Calculated properties

r²SCAN gives a (0001) slab of manganese titanium sulfide (MnTi₂S₆) (space group P3̄m1) an ionization energy of 6.08 eV.
r²SCAN+rVV10 gives Sn2SeS (space group Pmc21) a formation energy of -0.49 eV per atom.
r²SCAN+rVV10 predicts that In3Te2 (space group R-3m) has a formation energy of -0.34 eV per atom.
r²SCAN+rVV10 gives a (1 0 1) slab of AcAgBi₂ intermetallic (space group P4/nmm) a surface energy of 0.82 J/m².
r²SCAN predicts that antiperovskite Co₃InN has a largest atomic moment of 1.09 μB, a magnetisation of 0.69 T, a size of the spin polarisation at Fermi level of 51 % and a lead of parallel spins over the best other order of 82 meV per magnetic atom.
HSE06 gives cadmium zinc telluride (Cd₃ZnTe₄) (space group I4̄2m) a computed least direct gap of 1.71 eV.
r²SCAN predicts that lithium manganese nitride (Li₂Mn₄N₃) (space group P2₁/c) has a largest atomic moment of 3.11 μB, a magnetisation of 0.00 T, a size of the spin polarisation at Fermi level of 0.00 % and a lead of parallel spins over the best other order of -298 meV per magnetic atom.
r²SCAN gives K₂GeOS₂ (space group P2₁/c) a density of 2.58 g/cm³, an energy above competing phases of -9 meV/atom and a cohesive energy of 3.81 eV/atom.